DFT results

Compound	System	Functional	Remark	Result
Si(100)-(2×1), with one H on each dimer atom	reaction Si-H* + HfCp(OMe)3 → Si-OMe* + HfH(C5H5)(OMe)2 (HfCp(OMe)3 = (cyclopentadienyl)trimethoxohafnium), 1.18 nm² cell	r²SCAN+rVV10	-	product-state length of the newly formed Si–O bond 1.65 Å
Si3N4 (amorphous, surface NH2: 4.3 nm⁻², surface NH: 4.3 nm⁻²)	etch step (*N)3Si(NH2) + H2O(g) → (*N)2Si(NH2)(OH) + *NH (H2O breaking the Si-N back bond), reaction site: Si, initial bonds to N: 1.73, 1.73, 1.79 and 1.79 Å, bond broken: 1.79 Å, cell area: 1.16 nm²	r²SCAN+rVV10	its edge-sharing tetrahedra may be unusually reactive; one patch of a glass that a learned potential made; one site of one small amorphous model; the surface is metastable, as it has a lower form	product Si-O bond length (new bond) 1.66 Å; product N-H bond length (new bond) 1.01 Å
model SiOCH: methylated a-SiO2, 2.8 Si-CH3 nm⁻², 1.4 OH nm⁻²	reaction OH* + PhCOOH → C7H5O2* + H2O (PhCOOH = benzoic acid), slab cell with a surface area of 1.45 nm²	r²SCAN+rVV10	one patch of a glass that a learned potential made; the slab may have a lower form	product-state length of the newly formed Si–O bond 1.64 Å
hydroxyl-terminated α-Al2O3(0001), 15.3 bridging OH per nm²	reaction O-H* + SiHCl3 → O-SiHCl2* + HCl (first ligand exchange), lateral cell area of 1.37 nm²	r²SCAN+rVV10	-	bond distance of the new Si-O bond in the product state 1.59 Å